Computed values

1. amorphous In-Ga-Zn oxide (In:Ga:Zn = 10:1:1), O atom (bonded to 3 In and 1 Zn at 2.09 to 2.27 Å), defect-free, quenched sample 7: r2SCAN with semicore states (remark: such values missed their lab check; a learned potential made the glass) ¹⁷O quadrupolar coupling constant C_Q -3.17 MHz
2. amorphous phase of In-Ga-Zn-O with 1:3:6 cation stoichiometry, O atom (bonded to 1 In, 1 Ga and 2 Zn; to 1 Ga and 2 Zn without the defect; 3.56 Å from the defect) at interstitial H (charge -1; as a hydroxyl; nearest metals Zn at 2.5 Å, Zn at 2.6 Å, In at 2.7 Å, In at 2.8 Å and In at 3.1 Å): LAK on r2SCAN geometries (remark: such values missed their lab check; a learned potential made the glass; metals trap two of the electrons, and in HSE06 such forms are almost never as stable as charge +1) ¹⁷O quadrupolar coupling constant C_Q 2.97 MHz